Computed values

Bi1 Nb1 O6 Sn2 (space group R3, No. 146), +3% [11-20] uniaxial strain by r2SCAN+rVV10 => lattice constant c 19.45 Å, mass density 5.989 g cm⁻³, avg. NN distance rNN 2.063 Å, distance from oxygen to the closest atom in its first coordination shell 1.981 Å, maximum distance from O to its first-shell neighbors 2.373 Å, average transverse strain -1.210 %
Ba1 Fe1 La1 O6 Sn1 (space group Pc, No. 7) by DFT (r2SCAN) (remark: not the ground state) => volume 13.2 Å³/atom
HfZrB (space group P21/m), P21/m order with 64% unlike pairs by PET-OMAD-S (machine-learned potential) => volume 16.2 Å³/atom
Ca1 Co1 Ge2 Ni1 (space group P4_2/mmc, No. 131) by DFT (LDA) => net magnetization 0.04 Bohr magnetons per atom
Pd3 V2 Zn1 (space group P4/mmm, No. 123) by PET-OMat-S (machine-learned potential) => lowest zone-center optical phonon frequency (negative if imaginary) 78.84 cm^-1
O3 Sn2 Te2 Zn3 (space group P1, No. 1) by r2SCAN+D3(BJ)-ATM => direction-averaged hole mass mh (harmonic mean) 0.305 mₑ
Ca1 Co2 P2 (space group I4/mmm, No. 139) by hybrid DFT (HSE06) (remark: doubtful: it includes the strain energy of another functional's geometry) => E_f -0.75 eV/atom
B1 Ga6 P6 Sb1 (space group R3m, No. 160) by PET-OMat-S (machine-learned potential) => E_f -0.21 eV/atom
Cs1 In1 Se2 Zn1 (space group Cmme, No. 67) by evGW0@r2SCAN => calculated VBM–CBM gap 0.51 eV
ZrTa3Si2C6 (space group P3m1) by PET-OMAD-S (machine-learned potential) => lowest zone-center optical phonon frequency (negative if imaginary) 50.50 cm^-1
GaAlSe3 (space group Cmc21) by r2SCAN+D4 => effective mass of electrons 0.39 mₑ
Ca3Ga2O6 (space group I4/mmm), -1% uniaxial strain along [100] by DFT (r2SCAN) => median energy of optical excitations 9.102 eV, ΔE vs. the undeformed cell 0.161 meV atom⁻¹, tension-positive uniaxial stress -0.365 GPa